DFT results

Q: What does PET-MAD-S 1.6 (machine-learned potential) give for triclinic Mg3Hf4Zr2 (space group P-1) (at 1 GPa) (remark: without LO-TO splitting)?
A: The ω_max(Γ) is 233 cm⁻¹.

Q: What does DFT (r2SCAN) give for rock-salt YN (space group Fm-3m) (+3% uniaxial strain along [001], other dimensions held) (remark: without LO-TO splitting)?
A: The ω_max(Γ) is 214 cm⁻¹.

Q: What does DFT (PBEsol) give for tetragonal Y2CuO2 (space group I4/mmm) (remark: without LO-TO splitting)?
A: The ω_max(Γ) is 536 cm⁻¹.

Task: estimate the PET-MAD-S 1.6 (machine-learned potential) result for Ti4Ta4CrMo (space group P-1) (-3.6% biaxial strain in the (001) plane, other dimensions held) (remark: without LO-TO splitting).
Answer: ω_max(Γ) 277 cm⁻¹